{"compound": "NaBiHf2O6", "space_group": "R3, rhombohedral", "method": "LDA", "computed Eg [eV]": 3.21}
{"compound": "WMoTa2S8", "space_group": "P3m1, trigonal", "system": "under an applied pressure of 2 GPa", "method": "rev-vdW-DF2", "mean density of states in a window of roughly ±0.4 eV centred on EF [states/eV per atom]": 0.316}
{"compound": "PbSi", "space_group": "Pm-3m, cubic", "method": "RPBE", "mean density of states in a window of roughly ±0.2 eV centred on EF [states/eV per atom]": 0.603, "mean magnitude of the group velocity on the Fermi surface [10⁵ m/s]": 12.21}
{"compound": "cubic CsPbF3", "space_group": "Pm-3m", "system": "+1.5% biaxial strain in the (001) plane, other dimensions held", "method": "PBE+D3", "strain-induced change in total energy [meV atom⁻¹]": 3.267, "mean biaxial stress (tension positive) [GPa]": 1.441}
{"compound": "Ga4Te2SeS", "system": "two-dimensional (2D) nanosheet", "method": "PBE0@PBE", "remark": "doubtful", "electron affinity [eV]": 3.17}
{"compound": "ordered WS0.75Te1.25", "space_group": "Pm, monoclinic", "system": "+2% uniaxial strain parallel to [010]", "method": "rev-vdW-DF2", "mean density of states in a window of roughly ±0.4 eV centred on EF [states/eV per atom]": 0.282, "strain-induced change in total energy [meV atom⁻¹]": 4.044, "axial stress under uniaxial loading (tensile positive) [GPa]": 2.609}
{"compound": "Sc2GaAlO6", "space_group": "Cm", "method": "PBEsol", "computed Eg [eV]": 2.81}
{"compound": "ZrNb2MoN4", "space_group": "Cm", "system": "+1% biaxial strain in the (100) plane", "method": "PBE", "V/N [A^3/atom]": 11.2}